DFT results

| formula | symmetry | expt. | functional | energy of formation [eV/atom] |
|---|---|---|---|---|
| Sc5SbSe5 | #12 | - | r2SCAN meta-GGA | -1.76 |
| MgZr8 | #12 | - | r2SCAN meta-GGA | 0.03 |
| palladium | #225 | - | r2SCAN meta-GGA | 0.00 |
| Ta2Cr2C3 | #166 | - | GGA-PBEsol | -0.38 |
| Tb3Au3Ga8 | #71 | - | r2SCAN meta-GGA | -0.62 |
| CePtZn | Pnma | - | r2SCAN meta-GGA | -0.94 |
| MgV4O10 | #2 | - | r2SCAN+U | -2.50 |
| Zr2TaGe2 | #127 | - | r2SCAN meta-GGA | -0.79 |
| NaNbS2 | #194 | - | r2SCAN meta-GGA | -1.44 |
| SrCaZn | #129 | - | r2SCAN+rVV10 | -0.13 |
| zircon-type ZrSiO4 | - | formation enthalpy = -1990 kJ/mol (tetragonal) | PBE0 | -3.30 |
| LaV3O9 | #11 | - | r2SCAN+D4 | -2.88 |
| SiTeS | #14 | - | HSE06+D3 | -0.37 |
| SrYScTe4 | #10 | - | HSE06 hybrid DFT | -1.65 |
| BaTi6O13 | P-1 | - | r2SCANh | -3.40 |
| ScZr2Si2 | #127 | - | r2SCAN meta-GGA | -0.87 |